Mg8Pt2Cu (Immm) / r2SCAN / colour CIELAB (L*) 83 / colour CIELAB (a*) 2 / colour CIELAB (b*) -2 / colour CIELAB (C*) 3